DFT results

r²SCAN gives N diffusion along the Σ7 (321)[-111] symmetric tilt grain boundary in fcc Ir (remark: this method missed its lab check) a solute segregation energy from the preferred site in bulk iridium (negative for binding) of -1.08 eV.